Simulation summary

Calculations on InBN2 [P-4m2] (at 1.5 GPa) with HSE06@PBE yield a calculated electronic band gap of 1.98 eV.
Calculations on TlBiTe2 [R3m] with hybrid DFT (HSE06) yield a calculated electronic band gap of 0.93 eV.
Calculations on LiSr₂NTe [#123] with hybrid DFT (HSE06) yield a calculated electronic band gap of 0.97 eV.
Calculations on MgAg₂SnTe₄ [#121] with hybrid DFT (HSE06) yield a calculated electronic band gap of 0.81 eV.